Simulation summary

We ran r²SCAN + one-dimensional multiphonon theory with HSE06 coupling on O-site Br in monoclinic HfO2 (O site surrounded by 3 Hf atoms averaging 2.08 Å away, m_tot(q = +2) = 1 μB, m_tot(q = +1) = 0 μB) (remark: it has rearranged away from the named sites; one charge is never the lowest (negative U); the host also self-traps holes; from an extrapolated curve; such values missed their lab check badly, and real capture can be far faster) and found that its hole trapping cross-section at room temperature, direct multiphonon mechanism, trap charge +1 before capture is 5.5e-21 cm².